DFT results

With r²SCAN+SOC, we obtain for RuMnYGe₂ in I4̄m2, #119 an average DOS within approximately ±0.2 eV of the Fermi level of 0.298 states/eV per atom, a largest single-site spin moment (m_max) of 3.232 μ_B and a largest orbital moment magnitude on any atom of 0.026 μ_B.
Calculations on HgBeSi₂As₄ in I4̄, #82 with SCAN (remark: doubtful) yield a conduction-band effective mass of 0.29 m₀.
With r2SCAN, we obtain for chalcopyrite zinc tin diphosphide in I4̄2d, #122 (under biaxial strain of +2% in the (110) plane) an average volume per atom of 23.2 Å³ per atom.
Calculations on Cu₃SbSe₄ in Pc, #7 with BLYP yield an average DOS within approximately ±0.4 eV of the Fermi level of 0.547 states/eV per atom.
Calculations on Ru₂ScKO₆ in P4/mmm, #123 with SevenNet-l3i5 (machine-learned potential) (remark: without LO-TO splitting) yield a highest optical phonon frequency at Γ of 834 cm⁻¹.
With AM05, we obtain for K₂IrBr₆ (potassium hexabromoiridate) in Fm3̄m, #225 an average DOS within approximately ±0.2 eV of the Fermi level of 0.909 states/eV per atom.
Calculations on Ga₄InN₂As₃ in R3m, #160 (ε_[112̄0] = -1.2%, uniaxial) with HSE06 yield a theoretical band-gap energy of 0.00 eV.
With PET-OMat-S (machine-learned potential), we obtain for Ga₄Ni₃CoIr₄Fe₂Ti₂ in Fmm2, #42 a formation energy per atom of -0.46 eV/atom.